Ca/Ge co-doped rocksalt AlN with 12.5% Ca and 12.5% Ge on the cation sites, fully relaxed, single Al36Ca6Ge6N48 SQS / r2SCAN+rVV10 / effective coordination number of Al 5.7 / average bond length of Al 2.047 Å / effective coordination number of Ge 5.7 / average bond length of Ge 2.034 Å / effective coordination number of Ca 5.9 / average bond length of Ca 2.241 Å
Hf0.5Zr0.5O2 with the monoclinic P21/c structure, Al acceptors on 12.5% of the cation sublattice, O-site vacancies (3.12%) providing charge compensation, lattice-matched to the polar phase's (111) plane under +2% biaxial strain, own minimum-energy orientation, cation disorder from a single Hf14Zr14Al4O62 SQS / r2SCAN+rVV10 / effective coordination number of Al 5.3 / average bond length of Al 1.908 Å / effective coordination number of Hf 6.4 / average bond length of Hf 2.111 Å / effective coordination number of Zr 6.5 / average bond length of Zr 2.133 Å